We ran harmonic transition-state theory on rev-vdW-DF2 on the reaction Ru(cyclo[CH2CHCHCHCHCH])* → Ru* + cyclo[CH2CHCHCHCHCH]* on Al/Ru-terminated RuAl(110) (remark: this method missed its lab check on barriers; DFT didn't follow the whole path; further bonds break past the saddle) and found that its log10 of the backward rate constant in s⁻¹ (300 °C, per site at unit coverages) is 6.2.
When the aqueous conversion of [Y(C2H4NO2)2(H2O)4]⁺ (dodecahedral, singlet, ligand bound by 2 amine N and 2 carboxyl O) to [Y(C2H4NO2)2(H2O)5]⁺ (capped square antiprismatic, singlet, ligand bound by 2 amine N and 2 carboxyl O) (balanced by liquid water; ligand, in any protonation state: glycinate) is calculated with r²SCAN-D4/SMD//B3LYP-D4 with no outer waters (remark: not checked against measurements), the standard Gibbs energy change at 25 °C is 18.1 kJ/mol.
When a C atom (in C2H4O; bonded to 3 H and C) of reacted MeCHO (turned into C2H5O2 (with OH from the slab, on Ti)) on hydroxylated anatase TiO2(001) at a terminal OH coverage of 4.7 nm⁻² (coverage = 0.78/nm2) is calculated with PBEsol ΔSCF on r²SCAN+rVV10 geometries (remark: the real surface's full reconstruction is left out; other products may be lower), the core-level C 1s binding energy (from the vacuum level of the adsorbate-free surface, calibrated to one measured line) is 290.11 eV.
We ran r²SCAN on C54 TiSi2 with Sn substituted on Si sites at the (131) twin boundary (minimum-energy site, area per solute 0.73 nm², a < b < c convention) and found that its shortest Sn-Si distance from the solute is 2.65 Å, its shortest Sn-Ti distance from the solute is 2.70 Å, its Bader charge of the Sn solute is -0.16 e and its Voronoi volume of the Sn solute is 15.7 Å³.